Simulation summary

compound; symmetry; method; result
La2SnI8; C2/m; HSE06; calculated band-gap energy 2.42 eV
Mg3Cu2Ga9; Immm; r2SCAN; "volume-specific absorption cross-section σ_abs/V of a small sphere in H₂O (400–700 nm) 7.2 μm²/μm³; volume-specific absorption cross-section σ_abs/V of a small sphere in H₂O (700–1350 nm) 3.0 μm²/μm³"
LaSc2Ag2; P4/mbm; r2SCAN; "4d-projected electron count per Ag site in the occupied bands 9.7; centre of gravity of the occupied Ag 4d states with respect to the Fermi energy -5.28 eV"
Pd8PtSb2; C2/m; r2SCAN; "shortest Pd–Sb distance 2.62 angstrom; shortest Pd–Pt distance 2.73 angstrom"
titanium monosulfide (TiS); P-6m2; r2SCAN; "volume-specific absorption cross-section σ_abs/V of a small sphere in H₂O (400–700 nm) 15 μm²/μm³; volume-specific absorption cross-section σ_abs/V of a small sphere in H₂O (700–1350 nm) 3.9 μm²/μm³"
TaPd8; I4/mmm; r2SCAN; average volume per atom 15.0 A^3/atom
Ag2Al2Te3Se; C2; r²SCAN+rVV10; incompressibility 52 GPa
CaMo2O5(SeO3)2; P-1; r²SCAN+rVV10 shifted to the HSE06 gap; "n(0) 2.08; electronic part of the relative permittivity (εel) 4.34; refractive index at 589 nm 2.16; long-wavelength refractive-index anisotropy 0.175; birefringence value (Δn) at λ = 589 nm 0.212; Vd 19"
Ta4MoS10; Cm; r²SCAN+rVV10; average volume per atom 19.2 A^3/atom
disodium hydrogen phosphate (Na2HPO4); P21/c; r2SCAN; "single-crystal elastic constant C44 32.1 GPa; single-crystal elastic constant C55 27.8 GPa; single-crystal elastic constant C66 31.8 GPa; single-crystal elastic constant C15 -0.8 GPa; single-crystal elastic constant C25 3.9 GPa; single-crystal elastic constant C35 5.6 GPa"
Rb3ScS3; C2/m; r²SCAN+rVV10; "average Bader volume of Rb 30.0 Å³; average Bader volume of Sc 11.7 Å³; average Bader volume of S 42.4 Å³"
ordered Sr0.75Ca0.25Pd2; R3m; r2SCAN; "unscreened Drude plasma energy 2.94 eV; lowest plasmon energy ħω_pl 8.16 eV; negative of the ratio of the real to the imaginary part of the permittivity at 633 nm 0.16; opaque-surface solar absorptance α_sol 44 %; daylight transmittance of a 10 nm film 27 %; spectral width of the indefinite-permittivity range 0.00 eV"
Sr2LaNpO6; P21/c; r2SCAN; "hole effective mass at 20° from the a* axis 16 m0; mh* (∥ b) 20 m0"
RbGd(NH2)4; C2/c; r²SCAN shifted to the HSE06 gap; "refractive index at 589 nm in a direction 45° from the a axis 1.66; index of refraction at 589 nm for light polarized 18° from the c-axis 1.70; b-axis refractive index at 589 nm 1.70"
Tc3Se4Cl; P-1; r²SCAN+rVV10; "average Bader volume of Tc 13.3 Å³; average Bader volume of Se 26.6 Å³; average Bader volume of Cl 28.9 Å³"
C22H28N2NiO10; P-1; r²SCAN+rVV10; "N magnetic moment 0.04 μ_B; Ni magnetic moment 1.65 μ_B"